Task: estimate the ωB97M-V without VV10//ωB97X-D3(BJ) result for gaseous NbEtCl4 (name: tetrachloro(ethyl)niobium) (remark: not checked against measurements).
Answer: orientationally averaged static electronic polarizability 19.3 Å³

Task: estimate the ωB97M-V without VV10//ωB97X-D3(BJ) result for gaseous RhCp(CO)(PMe3) (name: carbonyl(cyclopentadienyl)(trimethylphosphine)rhodium) (remark: not checked against measurements).
Answer: orientationally averaged static electronic polarizability 24.7 Å³

Q: What does ωB97M-V without VV10//ωB97X-D3(BJ) give for gaseous AsOF (name: fluorooxoarsenic) (remark: not checked against measurements)?
A: The orientationally averaged static electronic polarizability is 4.49 Å³.

Task: estimate the ωB97M-V without VV10//ωB97X-D3(BJ) result for gaseous RuCp(CO)2 (name: dicarbonyl(cyclopentadienyl)ruthenium) (remark: not checked against measurements).
Answer: orientationally averaged static electronic polarizability 17.5 Å³

Task: estimate the ωB97M-V without VV10//ωB97X-D3(BJ) result for gaseous Bi(OH) (name: hydroxobismuth) (remark: not checked against measurements).
Answer: orientationally averaged static electronic polarizability 7.88 Å³

Q: What does ωB97M-V without VV10//ωB97X-D3(BJ) give for gaseous GaMe3(NMe3) (name: trimethyl(trimethylamine)gallium) (remark: not checked against measurements)?
A: The orientationally averaged static electronic polarizability is 17.3 Å³.

Q: What does ωB97M-V without VV10//ωB97X-D3(BJ) give for gaseous AlCl3(SMe2) (name: trichloro(dimethyl sulfide)aluminium) (remark: not checked against measurements)?
A: The orientationally averaged static electronic polarizability is 16.4 Å³.

Q: What does ωB97M-V without VV10//ωB97X-D3(BJ) give for gaseous AlH3(CO) (name: carbonyltrihydridoaluminium) (remark: not checked against measurements)?
A: The orientationally averaged static electronic polarizability is 7.06 Å³.

Task: estimate the ωB97M-V without VV10//ωB97X-D3(BJ) result for gaseous Me2SO (name: dimethyl sulfoxide) (remark: not checked against measurements).
Answer: orientationally averaged static electronic polarizability 7.86 Å³

Q: What does ωB97M-V without VV10//ωB97X-D3(BJ) give for gaseous TaMeCl4 (name: tetrachloro(methyl)tantalum) (remark: not checked against measurements)?
A: The orientationally averaged static electronic polarizability is 17.0 Å³.

Task: estimate the ωB97M-V without VV10//ωB97X-D3(BJ) result for gaseous As(CF3) (name: (trifluoromethyl)arsenic) (remark: not checked against measurements).
Answer: orientationally averaged static electronic polarizability 6.81 Å³

Task: estimate the ωB97M-V without VV10//ωB97X-D3(BJ) result for gaseous GeMe3Et (name: ethyltrimethylgermane) (remark: not checked against measurements).
Answer: orientationally averaged static electronic polarizability 14.1 Å³

Task: estimate the ωB97M-V without VV10//ωB97X-D3(BJ) result for gaseous Si(GeH3)Cl3 (name: trichloro(germyl)silane) (remark: not checked against measurements).
Answer: orientationally averaged static electronic polarizability 14.9 Å³

Task: estimate the ωB97M-V without VV10//ωB97X-D3(BJ) result for gaseous AlH2(SiMe3) (name: dihydrido(trimethylsilyl)aluminium) (remark: not checked against measurements).
Answer: orientationally averaged static electronic polarizability 15.0 Å³

Q: What does ωB97M-V without VV10//ωB97X-D3(BJ) give for gaseous BH2(SiMe3) (name: (trimethylsilyl)borane) (remark: not checked against measurements)?
A: The orientationally averaged static electronic polarizability is 12.1 Å³.

Q: What does ωB97M-V without VV10//ωB97X-D3(BJ) give for gaseous InMe2(SiMe3) (name: dimethyl(trimethylsilyl)indium) (remark: not checked against measurements)?
A: The orientationally averaged static electronic polarizability is 20.0 Å³.

Q: What does ωB97M-V without VV10//ωB97X-D3(BJ) give for gaseous MoCl2(OH) (name: dichloro(hydroxo)molybdenum) (remark: not checked against measurements)?
A: The orientationally averaged static electronic polarizability is 10.8 Å³.

Task: estimate the ωB97M-V without VV10//ωB97X-D3(BJ) result for gaseous SnMe(OMe)3 (name: trimethoxo(methyl)tin) (remark: not checked against measurements).
Answer: orientationally averaged static electronic polarizability 14.7 Å³

Task: estimate the ωB97M-V without VV10//ωB97X-D3(BJ) result for gaseous Zr(NMe2)(OH)3 (name: (dimethylamido)trihydroxozirconium) (remark: not checked against measurements).
Answer: orientationally averaged static electronic polarizability 13.3 Å³

Task: estimate the ωB97M-V without VV10//ωB97X-D3(BJ) result for gaseous RhBr3 (name: rhodium tribromide) (remark: not checked against measurements; a ground state's spin is unsure).
Answer: orientationally averaged static electronic polarizability 15.9 Å³

Task: estimate the ωB97M-V without VV10//ωB97X-D3(BJ) result for gaseous Co2(CO)8 (name: dicobalt octacarbonyl) (remark: not checked against measurements).
Answer: orientationally averaged static electronic polarizability 26.2 Å³

Q: What does ωB97M-V without VV10//ωB97X-D3(BJ) give for gaseous Ru(EtCp)Et (name: ethyl(ethylcyclopentadienyl)ruthenium) (remark: not checked against measurements)?
A: The orientationally averaged static electronic polarizability is 20.1 Å³.

Task: estimate the ωB97M-V without VV10//ωB97X-D3(BJ) result for gaseous Y(OH)2 (name: dihydroxoyttrium) (remark: not checked against measurements).
Answer: orientationally averaged static electronic polarizability 17.3 Å³

Q: What does ωB97M-V without VV10//ωB97X-D3(BJ) give for gaseous GaCl2(SMe) (name: dichloro(methanethiolato)gallium) (remark: not checked against measurements)?
A: The orientationally averaged static electronic polarizability is 13.4 Å³.

Q: What does ωB97M-V without VV10//ωB97X-D3(BJ) give for gaseous SnMe3I (name: iodotrimethyltin) (remark: not checked against measurements)?
A: The orientationally averaged static electronic polarizability is 17.1 Å³.

Task: estimate the ωB97M-V without VV10//ωB97X-D3(BJ) result for gaseous RhF6 (name: rhodium hexafluoride) (remark: not checked against measurements).
Answer: orientationally averaged static electronic polarizability 8.68 Å³

Task: estimate the ωB97M-V without VV10//ωB97X-D3(BJ) result for gaseous ScBr (name: scandium monobromide) (remark: not checked against measurements; a ground state's spin is unsure).
Answer: orientationally averaged static electronic polarizability 18.6 Å³

Q: What does ωB97M-V without VV10//ωB97X-D3(BJ) give for gaseous AlMe(OiPr) (name: isopropoxo(methyl)aluminium) (remark: not checked against measurements)?
A: The orientationally averaged static electronic polarizability is 14.4 Å³.

Task: estimate the ωB97M-V without VV10//ωB97X-D3(BJ) result for gaseous ReI (name: rhenium monoiodide) (remark: not checked against measurements; a ground state's spin is unsure).
Answer: orientationally averaged static electronic polarizability 13.0 Å³

Task: estimate the ωB97M-V without VV10//ωB97X-D3(BJ) result for gaseous Nb(NtBu)Cl2 (name: (tert-butylimido)dichloroniobium) (remark: not checked against measurements).
Answer: orientationally averaged static electronic polarizability 19.6 Å³

Task: estimate the ωB97M-V without VV10//ωB97X-D3(BJ) result for gaseous Sn(CH2SiMe3)Cl3 (name: trichloro(trimethylsilylmethyl)tin) (remark: not checked against measurements).
Answer: orientationally averaged static electronic polarizability 22.8 Å³

Q: What does ωB97M-V without VV10//ωB97X-D3(BJ) give for gaseous AsF (name: arsenic monofluoride) (remark: not checked against measurements)?
A: The orientationally averaged static electronic polarizability is 4.61 Å³.